Formula	Space group	Case	Functional	Electron work function [eV]
IrCoSi2 (iridium cobalt silicide)	P21	(001) surface, slab thickness = 13.7 Å	DFT-PBE	4.65